First-principles data

PBE run on Cs2TiGe3O9 (space group P63/m), -0.75% biaxial strain in the (0001) plane finished: strain perpendicular to the (0001) plane = 0.402 %
PBEsol run on CdMg3S2Se2 (space group Cmm2), ε_biax = +1.5% in the (001) plane, all other strains zero finished: energy relative to the unstrained structure = 3.568 meV per atom, mean in-plane stress (negative in compression) = 1.601 GPa
PBEsol run on Hf3Zr2N5 (space group C2/m), -1.6% uniaxial strain along [001] (remark: doubtful: it includes the strain energy of another functional's geometry) finished: energy relative to the unstrained structure = 0.078 meV per atom
PBE run on Co2Cu (space group I4/mcm), at 12 GPa finished: net magnetization = 1.10 μ_B/atom